DFT results

When the (010) surface plane of Ti$_{3}$Ru intermetallic [Immm, no. 71] (8.9 Å slab) is calculated with r²SCAN, the workfunction is 4.55 eV.
When the (100) surface plane of Pt$_{2}$Ni$_{2}$Cu$_{5}$Al intermetallic [C2, no. 5] (4.2 Å slab) is calculated with HSE, the calculated VBM–CBM gap is 0.00 eV.
We ran DSH+SOC on Pb$_{7}$S$_{2}$Se$_{5}$ [C2/m, no. 12] and found that its calculated largest spacing between adjacent energy levels near the Fermi level is 0.203 eV and its calculated highest occupied to lowest unoccupied eigenvalue gap is 0.203 eV.
When W$_{3}$SeO$_{12}$ [R$\bar{3}$, no. 148] is calculated with HSE, the calculated VBM–CBM gap is 3.16 eV.
We ran LDA on TiBi intermetallic [P2$_{1}$3, no. 198] and found that its calculated VBM–CBM gap is 0.00 eV.
When neutral V$_\text{Al}$ in Al$_{2}$TeSe$_{4}$ [I4/m, no. 87] (28-atom supercell, elemental reference states) is calculated with optB88-vdW (remark: doubtful), the E$_{f}$ is 4.29 eV.
We ran r²SCAN on neutral V$_\text{Fr}$ in NbFr$_{2}$SeBr$_{5}$ [I4mm, no. 107] (supercell of 36 atoms) and found that its average displacement of first-nearest-neighbor atoms away from the defect site is 0.008 Å and its largest host-atom relaxation distance is 0.073 Å.
When the (001) surface plane of V$_{3}$Cu$_{2}$ intermetallic [I4/mmm, no. 139] (20.6 Å slab) is calculated with r²SCAN, the workfunction is 4.57 eV.
When SrHfO3 [Cmcm] is calculated with r2SCAN-L, the calculated largest spacing between adjacent energy levels near the Fermi level is 4.246 eV and the calculated highest occupied to lowest unoccupied eigenvalue gap is 4.246 eV. In the lab, SrHfO3 (cubic perovskite, Pm-3m) shows a band gap of 6.1 eV.
When the (100) surface plane of hafnium germanate [P$\bar{4}$2$_{1}$m, no. 113] (11.6 Å slab) is calculated with HSE, the calculated VBM–CBM gap is 4.84 eV.
When Ir$_\text{Sn}$ in strontium orthostannate [Cmce, no. 64] (on 1 of 4 sublattice sites) is calculated with PET-OMat-S (machine-learned potential), the energy of substitution is 3.33 eV.
We ran r2SCAN+SOC on the (110) surface of W2Rh3Zn [P4/mmm] (5.9 Å film) (remark: doubtful: it includes the strain energy of another functional's geometry) and found that its surface energy is 2.84 J/m2.
We ran HSE on the (110) surface plane of Sc$_{2}$AsSb [P4/mmm, no. 123] (11.2 Å slab) (remark: doubtful: it includes the strain energy of another functional's geometry) and found that its surface energy is 0.55 J/m2.
When the (11-20) surface of V6Mo [R-3] (11.1 Å film) is calculated with SCAN+rVV10 (remark: doubtful: it includes the strain energy of another functional's geometry), the surface energy is 3.30 J/m2.
We ran GGA-PBEsol on the (11$\bar{2}$0) surface plane of Al$_{3}$InPAs$_{3}$ [R3m, no. 160] (8.1 Å slab) and found that its ionisation energy is 5.39 eV.
When Zr2NbVN4 [P1] is calculated with r2SCAN+rVV10, the D(E) averaged from about 0.4 eV below to about 0.4 eV above E$_{F}$ is 0.270 states/eV per atom.
When the (100) surface of Ti2NbVO8 [Imm2] (9.8 Å film) is calculated with LDA, the magnetic moment per atom is 0.16 Bohr magnetons per atom.
When neutral Ir$_\text{Ga}$ in Ti$_{5}$IrGa$_{2}$ intermetallic [I4/mmm, no. 139] (supercell of 32 atoms) is calculated with HISS, the D(E) averaged from about 0.4 eV below to about 0.4 eV above E$_{F}$ is 0.505 states/eV per atom.
When Rb$_\text{Ba}$ in barium strontium arsenide Ba$_{3}$SrAs [R$\bar{3}$m, no. 166] (on 1 of 21 sublattice sites) is calculated with PET-MAD-S 1.6 (machine-learned potential), the energy of substitution is 0.90 eV.
We ran GGA-PBEsol on the (101) surface of MnIr2Al3 [P4/mmm] (11.2 Å film) and found that its calculated VBM–CBM gap is 0.00 eV.
We ran PBEsol+DMFT on Mn$_{2}$Sr$_{2}$BaSi$_{4}$O$_{14}$ [C2, no. 5] and found that its maximum long-time d-shell magnetic moment in the paramagnetic phase is 3.922 μ_B and its highest instantaneous on-site magnetic moment of the d electrons is 4.000 μ_B.
When neutral P$_\text{B}$ in wurtzite boron phosphide (supercell size: 36 atoms, chemical potential limit: B-rich) is calculated with GGA-PBEsol, the E$_{f}$ is 4.38 eV.
When Al$_\text{Mn}$ in manganese selenide [I$\bar{4}$m2, no. 119] (on 1 of 16 sublattice sites) is calculated with AM05 (remark: doubtful: it includes the strain energy of another functional's geometry), the energy of substitution is -0.32 eV.
We ran GGA-PBEsol on As$_\text{Si}$ (site 2 of 3) in strontium palladium zinc silicide Sr$_{2}$Pd$_{3}$ZnSi$_{4}$ [P$\bar{4}$m2, no. 115] (with 5% arsenic) and found that its D(E) averaged from about 0.4 eV below to about 0.4 eV above E$_{F}$ is 0.409 states/eV per atom.